DFT results

formula; system; functional; remark; IR band intensity per simulation cell (electric field along the surface normal) [km/mol]
amorphous SiO2 surface model (OH coverage = 4.1 nm⁻²); "band of the N-C stretch of CH3 bonded to N (mixed with the C-C stretch of CH3 bonded to C; 2 modes per cell) at the reacting site after the step O-H* + O-Hf(NEtMe)3* → (O)2Hf(NEtMe)2* + HNEtMe (earlier: Hf(NEtMe)4 binds at O-H and loses NEtMe as HNEtMe), 1.5 nm² surface cell"; PBEsol; "not checked against measurements; one small patch, and a learned potential made the glass; the product may have lower forms"; 150
H–Si(111) (one Si–H bond per surface Si); "band of the antisymmetric deformation of CH3 bonded to N (the higher in wavenumber of 2 such; 3 modes per cell) at the reacting site after the step Si-H* + Hf(NEtMe)4 → Si-Hf(NEtMe)3* + HNEtMe, 1.2 nm² surface cell"; r²SCAN+rVV10; "not checked against measurements; this method's intensities are noisy on Si and Ge, and weak ones by twofold or more; the product may have lower forms"; 15